{"formula": "tetragonal Sc2BaO2", "sg": "I4/mmm", "xc": "r2SCAN-L", "atomic volume [A^3/atom]": 24.4}
{"formula": "cubic HfCd6O8", "sg": "Fm-3m", "xc": "HISS", "incompressibility [GPa]": 137}
{"formula": "tetragonal ordered Ge0.25Si0.75", "sg": "I-42d", "case": "uniaxially strained by +3% along [100]", "xc": "LC-ωPBE", "calculated bandgap energy [eV]": 4.99}
{"formula": "rhombohedral BeMg3STe3", "sg": "R3m", "xc": "B3LYP", "incompressibility [GPa]": 43}
{"formula": "tetragonal Ta2Se", "sg": "P4/nmm", "case": "(001)-plane biaxial strain: +2%", "xc": "HSE06+D3(BJ)", "density of states within about 0.2 eV of the Fermi energy [states/eV per atom]": 0.428, "strain energy Es [meV/atom]": 18.78, "⟨σ∥⟩ (tension positive) [GPa]": 8.139}
{"formula": "tetragonal PtBaK2O4", "sg": "I-4m2", "xc": "MACE-MPA-0 (machine-learned potential)", "lowest zone-centre optic mode frequency (negative when imaginary) [cm^-1]": 53.67}
{"formula": "tetragonal SnGa4Sb2Te", "sg": "I-42m", "xc": "LMBJ", "hole effective mass mh* harmonically averaged over directions [m₀]": 0.121}
{"formula": "orthorhombic ordered Cd0.5Mg0.5S0.5Te0.5", "sg": "Pmm2", "xc": "DFT-HSE06", "remark": "without LO-TO splitting", "top zone-centre optical mode [cm^-1]": 311}
{"formula": "tetragonal In2CuTi2Zr", "sg": "I4/mmm", "xc": "DFT-HSE06", "atomic volume [A^3/atom]": 18.4}
{"formula": "monoclinic Li2SiS3", "sg": "Cc", "xc": "SevenNet-l3i5 (machine-learned potential)", "atomic volume [A^3/atom]": 19.9}
{"formula": "tetragonal Cu2Ag4Ni", "sg": "I4/mmm", "xc": "EAM (force field)", "incompressibility [GPa]": 110}
{"formula": "Ti3Co2Ir3", "sg": "P-62m", "case": "-3.6% uniaxial strain along [0001]", "xc": "CHGNet 0.3.0 (machine-learned potential)", "atomic volume [A^3/atom]": 13.9}